First-principles data

- Y2MgCu2 (space group P4/mbm, #127): a calculation of the electrons' pair interaction (RPA screening on LDA's bands, with Morel-Anderson retardation) Coulomb pseudopotential μ* for a phonon energy of 25 meV 0.14
- ZrCuSn (space group Pnma): a calculation of the electrons' pair interaction (RPA screening on LDA's bands, with Morel-Anderson retardation) Coulomb pseudopotential μ* for a phonon energy of 25 meV 0.09
- rock-salt scandium monosulfide: a calculation of the electrons' pair interaction (RPA screening on LDA's bands, with Morel-Anderson retardation) Coulomb pseudopotential μ* for a phonon energy of 25 meV 0.10